Calculated properties

Formula & Symmetry & Case & Functional & Remark & Result \\
\hline
InCu$_{2}$Pd$_{3}$ & Cmmm & (010) slab, d$_{slab}$ = 12.3 Å & PBEsol & - & surface energy 1.41 J/m^2 \\
ZrTa2C3 & I4/mmm & - & LDA & doubtful: it includes the strain energy of another functional's geometry & E$_{form}$ -0.77 eV/atom \\